## trigonal ScAlTeO$_{6}$ (#163), Sc-on-Al antisite (Sc$_{\mathrm{Al}}$), in the growth that favours it most
r2SCAN with HSE06 band edges results
remark: further charges may be stable
formation energy at the VBM for charge state 0: 0.96 eV

## L12 Pt$_{3}$Ga (#221)
r2SCAN results
electric field gradient V$_{zz}$ at Pt: -13.6 ×10²¹ V/m²
quadrupole asymmetry parameter for platinum: 0.00